DFT results

* monoclinic (P21/c) Hf0.5Zr0.5O2, clamped to the polar phase's (101) plane at -2% biaxial strain, in its own lowest orientation, one quasi-random Hf16Zr16O64 cell: r2SCAN+rVV10 (remark: the monoclinic phase is strongly distorted) average Bader charge per O atom -1.35 e